cubic Sc₂Ir₆B(111) slab (No. 225), thickness t = 9.2 Å / HSE12s / DOS near EF (about ±0.2 eV) 0.683 states/eV per atom
orthorhombic PtPd₅GeSi₂(010) slab (No. 38), thickness t = 22.3 Å / HSE / DOS near EF (about ±0.2 eV) 0.155 states/eV per atom
tetragonal Y₅PtTe₄ (No. 139) / vdW-DF-cx (remark: doubtful) / DOS near EF (about ±0.2 eV) 0.627 states/eV per atom
Sc2PdCu2 (I4/mmm), (100) surface, 9.9 Å film / HSE / DOS near EF (about ±0.2 eV) 0.321 states/eV per atom